DFT results

Mg2ZnTeO6 (space group R3)
functional: r2SCAN
spontaneous polarisation: 77.2 μC/cm²
switching barrier upper bound: 104 meV/atom
polar well depth upper bound: 54.4 meV/atom
ideal switching field upper bound: 74.6 MV/cm
non-polar reference's energy above the crystal: 54.4 meV/atom